Sc-Hf-Pt compound ScHfPt$_6$ in R$\bar{3}$m by MS2 -> density ρ 18.57 g/cc, DOS(E$_F$) 0.58 per eV per atom